Simulation summary

Task: estimate the r²SCAN result for the (110) surface of GaO (P41212) (ending in O over GaO, from the bulk band edges).
Answer: ionization energy 6.1 eV